With r2SCAN+rVV10, we obtain for a film of In(101) on M′-fergusonite-type YTaO<sub>4</sub>(−111) a spacing of 2.32 Å.
With HSE06 + spin-orbit coupling, we obtain for a Si<sub>0.75</sub>Ge<sub>0.21875</sub>Sn<sub>0.03125</sub>/Si<sub>0.46875</sub>Ge<sub>0.53125</sub> heterostructure, strained to Si<sub>0.5</sub>Ge<sub>0.5</sub> (001) an electron barrier from the first layer into the second of 0.227 eV, a hole barrier from the first layer into the second of -0.147 eV, a computed first layer's gap of 0.885 eV and a computed second layer's gap of 0.965 eV.
With r2SCAN with HSE06 band edges, we obtain for an Y<sub>3</sub>Si<sub>5</sub> contact on Ge(100) an electron barrier of 0.37 eV and a hole barrier of 0.28 eV.
With r2SCAN+rVV10, we obtain for monolayer PdS<sub>2</sub> in contact with Ti<sub>3</sub>C<sub>2</sub>Cl<sub>2</sub> a unrelaxed work of separation of 0.260 J/m², a spacing of 3.143 Å, a work function of the contact of 4.537 eV and a change of vacuum level on adding the sheet of 0.095 eV.
With r2SCAN, we obtain for Ir3Ti on amorphous Al2O3 (remark: a learned potential made the glass; this method failed a lab check: effective work function on HfO₂) an effective work function of 4.655 eV.
Calculations on C substituting for N at the ZrB<sub>2</sub>(0001)/GaN(0001) interface (2.85 x 10^14 cm^-2) with r2SCAN (remark: the cell has a built-in field; a lone dopant may differ; an idealized interface; this method failed its lab check on Si and Ge) yield an electron barrier of 1.16 eV and a hole barrier of 1.19 eV.
Calculations on the In2Se3-tet/HfSe<sub>3</sub> vdW heterojunction with r2SCAN+rVV10 yield a binding energy of 14.07 meV/Å², a spacing of 3.547 Å and an interface dipole of 0.017 eV.
Calculations on Sn(100) on SiC(11−20) (4H structure) with r2SCAN+rVV10 with HSE06 band edges yield an electron barrier of 1.48 eV.
With r2SCAN+rVV10, we obtain for a film of LaCd(100) on tetragonal ZrO<sub>2</sub>(001) a shortest distance across of 2.27 Å and an interface dipole of -1.13 eV.
With r2SCAN with HSE06 band edges, we obtain for CuAl2 on 3C-SiC(001) (remark: this method failed its lab check) an electron barrier of 0.16 eV and a hole barrier of 2.06 eV.
With r2SCAN+rVV10, we obtain for monolayer SnSe in contact with TiTe<sub>2</sub> a unrelaxed work of separation of 0.346 J/m², a spacing of 3.367 Å, a work function of the contact of 5.026 eV and a change of vacuum level on adding the sheet of -0.318 eV.
Calculations on PdH on GaN(000-1) with r2SCAN with HSE06 band edges (remark: this method failed its lab check) yield an electron barrier of 0.56 eV and a hole barrier of 2.59 eV.
With r2SCAN, we obtain for a ZrAs contact on GaN(0001) an interface energy of 0.22 J/m².
With r2SCAN+rVV10 with HSE06 band edges, we obtain for Pt(100)/WO<sub>3</sub>(001) (remark: this method failed a lab check: a barrier's change between two metals on one substrate) an electron barrier of -0.29 eV and a hole barrier of 1.96 eV.
Calculations on substitutional Ge on the Ga or In site at the In<sub>0.5</sub>Ga<sub>0.5</sub>P/GaAs(001) heterointerface (1.56 x 10^14 cm^-2) with r2SCAN yield a segregation energy (from the interior of GaAs) of -0.05 eV, a segregation energy (from the interior of In0.5Ga0.5P) of -0.10 eV and a partition energy (inside In0.5Ga0.5P less inside GaAs) of 0.05 eV.
With r2SCAN, we obtain for interstitial Cl at the C49-TiSi<sub>2</sub>(010)/Si<sub>0.5</sub>Ge<sub>0.5</sub>(001) interface (1.62 x 10^14 cm^-2) (remark: a lone dopant may differ; an idealized interface; this method failed its lab check) an energy relative to the main interface site (as an interstitial, in the interior of Si0.5Ge0.5) of 3.17 eV, an energy relative to the main interface site (as an interstitial, in the interface) of 0.00 eV and an energy relative to the main interface site (as an interstitial, in the interior of C49-TiSi2) of 6.70 eV.